Simulation summary

compound & space group & case & method & remark & electron effective mass [m0] \\
\hline
orthorhombic K3RbGe2I8 & Amm2, no. 38 & - & PBEsol & doubtful: it relaxed to a cell whose proportions differ from the given one's by over 8% & 0.13 \\
cubic intermetallic Zr4Au4Al3Ga & P-43m, no. 215 & - & LDA & - & 0.33 \\
monoclinic Li4S3OH4 & Pm, no. 6 & - & r²SCAN & - & 0.85 \\
monoclinic bismuth gallium oxide (BiGaO3) & P2_1/c, no. 14 & - & r2SCAN+rVV10 & - & 1.15 \\
Sr2AlGeP & P21/m & - & r²SCAN & - & 0.42 \\
monoclinic silver gold gallium fluoride (Ag2AuGaF6) & C2/m, no. 12 & - & WC & - & 0.92 \\
monoclinic lutetium bismuth oxide (LuBiO4) & P2_1/c, no. 14 & - & r²SCAN & - & 0.32 \\
orthorhombic Pb4Sn2S2Te3Se & Amm2, no. 38 & - & r²SCAN & - & 0.56 \\
Hg2Mg2BeSe3Te2 & Cm & - & PBEsol & - & 0.09 \\
AgC4N3 & Ima2 & - & rVV10 & doubtful & 3.25 \\
Y4Ag4SeS3Te4 & Cm & - & PBEsol & - & 0.58 \\
monoclinic CsLiTeBr4Cl2 & C2, no. 5 & - & AM05 & - & 1.67 \\
tetragonal Nb2Co2SiGe & P-4m2, no. 115 & - & LDA & - & 0.22 \\
Cd2Zn4STe5 & Cm & - & PBEsol & - & 0.08 \\
monoclinic zirconium tin sulfide (ZrSn4S10) & C2/m, no. 12 & freestanding sheet, 1 layer & r2SCAN+D3(BJ)-ATM & - & 0.89 \\
triclinic Ba2CaB2Se5S & P1, no. 1 & - & r²SCAN & doubtful & 0.91 \\